First-principles data

Calculations on YMnNbO6 [Cm] with r²SCAN, with HSE06's ε∞ yield a top of the phonon spectrum at Γ with the LO–TO correction applied of 856 cm^-1 and a zero-frequency birefringence of 1.18.